HSE run on Hf4Fe, (100)-oriented film, about 12 Å thick, with Sc for the outermost Hf finished: density of states within about 0.2 eV of the Fermi level = 0.809 states/eV per atom
r²SCAN run on Ta8Zn, (110)-oriented film, about 14 Å thick finished: work function = 4.9 eV
r²SCAN run on LaAuBi2 [P4/nmm] finished: density of states within about 0.4 eV of the Fermi level = 0.380 states/eV per atom
HSE run on K2CdSbH(100) surface [No. 11], 14.1 Å film finished: electron affinity = 0.9 eV
HSE12s run on Ag2RuBr6, two-dimensional crystal finished: ionization energy = 6.9 eV
GGA-PBEsol run on Y2PdSe [No. 166] finished: lowest optical phonon at the zone centre (negative if imaginary) = 100.4 cm⁻¹
GGA-PBEsol run on TiAl5 [C2/m], (010) surface, 4.3 Å film finished: density of states within about 0.2 eV of the Fermi level = 0.445 states/eV per atom
HSEsol run on Nb2Ni(100) surface [No. 140], 9.2 Å film (remark: doubtful: it includes the strain energy of another functional's geometry) finished: surface energy = 2.8 J/m2